DFT results

- wurtzite AlN with Mg on 12.5% of the cation sites and Zr on 12.5% of the cation sites, with the dopants filling whole columns along c, stress-free, Al36Mg6Zr6N48 cell, single domain: r²SCAN+rVV10 (remark: not checked against measurements) piezoelectric stress coefficient e$_{33}$ 1.99 C/m2, piezoelectric stress coefficient e$_{31}$ -0.72 C/m2, piezoelectric stress coefficient e$_{15}$ -0.29 C/m2, clamped-film piezoelectric coefficient e$_{31}$,f -1.50 C/m2
- polar orthorhombic (Pca21) HfO2 with La on 6.25% of the cation sites and compensating vacancies on 1.56% of the O sites, (111) film at -1% biaxial strain, one quasi-random Hf30La2O63 cell, single domain, axis 1 the long one and 3 along the polarization as counted from fluorite: GGA-PBEsol (remark: not checked against measurements) piezoelectric stress coefficient e$_{33}$ -1.47 C/m2, piezoelectric stress coefficient e$_{31}$ -1.32 C/m2, piezoelectric stress coefficient e$_{32}$ -1.44 C/m2, piezoelectric stress coefficient e$_{15}$ -0.26 C/m2, piezoelectric stress coefficient e$_{24}$ 0.65 C/m2
- wurtzite Al0.75Sc0.25N with O on 6.25% of the anion sites and compensating vacancies on 2.08% of the cation sites, (0001) film at -2% biaxial strain, one quasi-random Al35Sc12N45O3 cell, single domain: r²SCAN+rVV10 (remark: not checked against measurements) piezoelectric stress coefficient e$_{33}$ 1.57 C/m2, piezoelectric stress coefficient e$_{31}$ -0.75 C/m2, piezoelectric stress coefficient e$_{15}$ -0.41 C/m2, clamped-film piezoelectric coefficient e$_{31}$,f -1.41 C/m2
- Mg-Ti co-doped wurtzite GaN with 8.33% Mg and 8.33% Ti on the cation sites, fully relaxed, single Ga$_{40}$Mg$_{4}$Ti$_{4}$N$_{48}$ SQS, single domain: r²SCAN+rVV10 (remark: not checked against measurements) piezoelectric stress coefficient e$_{33}$ 0.99 C/m2, piezoelectric stress coefficient e$_{31}$ -0.43 C/m2, piezoelectric stress coefficient e$_{15}$ -0.26 C/m2, clamped-film piezoelectric coefficient e$_{31}$,f -0.74 C/m2
- polar orthorhombic (Pca21) ZrO2 with B on 6.25% of the cation sites and compensating vacancies on 1.56% of the O sites, stress-free, one quasi-random Zr30B2O63 cell, single domain, axis 1 the long one and 3 along the polarization as counted from fluorite: HSE (remark: not checked against measurements) piezoelectric stress coefficient e$_{33}$ -0.49 C/m2, piezoelectric stress coefficient e$_{31}$ -1.33 C/m2, piezoelectric stress coefficient e$_{32}$ -1.28 C/m2, piezoelectric stress coefficient e$_{15}$ -0.24 C/m2, piezoelectric stress coefficient e$_{24}$ 0.57 C/m2
- Ca-Si co-doped wurtzite AlN with 8.33% Ca and 8.33% Si on the cation sites, fully relaxed, single Al$_{40}$Ca$_{4}$Si$_{4}$N$_{48}$ SQS, single domain: DFT-LDA (remark: not checked against measurements) piezoelectric stress coefficient e$_{33}$ 1.67 C/m2, piezoelectric stress coefficient e$_{31}$ -0.59 C/m2, piezoelectric stress coefficient e$_{15}$ -0.42 C/m2, clamped-film piezoelectric coefficient e$_{31}$,f -1.19 C/m2
- polar orthorhombic (Pca21) Hf$_{0.5}$Zr$_{0.5}$O$_{2}$ with Ge on 6.25% of the cation sites, 0 GPa, Hf$_{15}$Zr$_{15}$Ge$_{2}$O$_{64}$ quasirandom supercell, single configuration, single domain, 1-axis on the long axis, 3-axis on the polarization vector as defined from cubic fluorite: r²SCAN+rVV10 (remark: not checked against measurements) piezoelectric stress coefficient e$_{33}$ -1.77 C/m2, piezoelectric stress coefficient e$_{31}$ -2.46 C/m2, piezoelectric stress coefficient e$_{32}$ -1.85 C/m2, piezoelectric stress coefficient e$_{15}$ -0.45 C/m2, piezoelectric stress coefficient e$_{24}$ 0.85 C/m2
- wurtzite GaN with Zn on 12.5% of the cation sites and Mo on 4.17% of the cation sites, stress-free, one quasi-random Ga40Zn6Mo2N48 cell, single domain: DFT-LDA (remark: not checked against measurements; the gap is narrow, which makes responses unsure) piezoelectric stress coefficient e$_{33}$ 0.88 C/m2, piezoelectric stress coefficient e$_{31}$ -0.46 C/m2, piezoelectric stress coefficient e$_{15}$ -0.26 C/m2, clamped-film piezoelectric coefficient e$_{31}$,f -0.72 C/m2
- wurtzite-structure ZnO with 16.7% of its cation sites occupied by Sr, fully relaxed, single Zn$_{40}$Sr$_{8}$O$_{48}$ SQS, single domain: DFT-LDA (remark: not checked against measurements) piezoelectric stress coefficient e$_{33}$ 1.36 C/m2, piezoelectric stress coefficient e$_{31}$ -0.67 C/m2, piezoelectric stress coefficient e$_{15}$ -0.51 C/m2, clamped-film piezoelectric coefficient e$_{31}$,f -1.50 C/m2
- wurtzite-structure BeO with 50% of its cation sites occupied by Zn, fully relaxed, single Be$_{24}$Zn$_{24}$O$_{48}$ SQS, single domain: GGA-PBEsol (remark: not checked against measurements) piezoelectric stress coefficient e$_{33}$ 1.08 C/m2, piezoelectric stress coefficient e$_{31}$ -0.43 C/m2, piezoelectric stress coefficient e$_{15}$ -0.29 C/m2, clamped-film piezoelectric coefficient e$_{31}$,f -0.84 C/m2
- wurtzite ZnO with In on 4.17% of the cation sites and compensating vacancies on 2.08% of the cation sites, stress-free, one quasi-random Zn45In2O48 cell, single domain: r²SCAN+rVV10 (remark: not checked against measurements) piezoelectric stress coefficient e$_{33}$ 1.90 C/m2, piezoelectric stress coefficient e$_{31}$ -0.57 C/m2, piezoelectric stress coefficient e$_{15}$ -0.52 C/m2, clamped-film piezoelectric coefficient e$_{31}$,f -1.69 C/m2
- polar orthorhombic (Pca21) Hf0.5Zr0.5O2 with Ba on 3.12% of the cation sites and compensating vacancies on 1.56% of the O sites, (111) film at +3% biaxial strain, one quasi-random Zr16Hf15BaO63 cell, single domain, axis 1 the long one and 3 along the polarization as counted from fluorite: r²SCAN (remark: not checked against measurements; functionals disagree widely) piezoelectric stress coefficient e$_{33}$ -2.80 C/m2
- Mg-Si co-doped wurtzite AlN with 8.33% Mg and 8.33% Si on the cation sites, film orientation (0001), +3% biaxial strain, single quasi-random Al$_{40}$Mg$_{4}$Si$_{4}$N$_{48}$ supercell, mono-domain: DFT-LDA (remark: not checked against measurements) piezoelectric stress coefficient e$_{33}$ 2.36 C/m2, piezoelectric stress coefficient e$_{31}$ -0.50 C/m2, piezoelectric stress coefficient e$_{15}$ -0.16 C/m2, clamped-film piezoelectric coefficient e$_{31}$,f -1.51 C/m2
- wurtzite AlN with a La cation site fraction of 25% and every dopant column along c fully occupied, no external stress, supercell composition Al$_{36}$La$_{12}$N$_{48}$, one polar domain: r²SCAN (remark: not checked against measurements) piezoelectric stress coefficient e$_{33}$ 0.75 C/m2, piezoelectric stress coefficient e$_{31}$ -0.37 C/m2, piezoelectric stress coefficient e$_{15}$ -0.49 C/m2, clamped-film piezoelectric coefficient e$_{31}$,f -0.56 C/m2
- wurtzite Al0.75Sc0.25N with La on 8.33% of the cation sites, (0001) film at +3% biaxial strain, one quasi-random Al32Sc12La4N48 cell, single domain: r²SCAN (remark: not checked against measurements) piezoelectric stress coefficient e$_{33}$ 3.03 C/m2, piezoelectric stress coefficient e$_{31}$ -0.56 C/m2, piezoelectric stress coefficient e$_{15}$ -0.23 C/m2, clamped-film piezoelectric coefficient e$_{31}$,f -2.51 C/m2
- polar orthorhombic (Pca21) HfO2 with Ba on 3.12% of the cation sites and compensating vacancies on 1.56% of the O sites, (001) film at +1% biaxial strain, one quasi-random Hf31BaO63 cell, single domain, axis 1 the long one and 3 along the polarization as counted from fluorite: r²SCAN (remark: not checked against measurements) piezoelectric stress coefficient e$_{33}$ -1.66 C/m2, piezoelectric stress coefficient e$_{31}$ -2.66 C/m2, piezoelectric stress coefficient e$_{32}$ -1.83 C/m2, piezoelectric stress coefficient e$_{15}$ -0.52 C/m2, piezoelectric stress coefficient e$_{24}$ 0.41 C/m2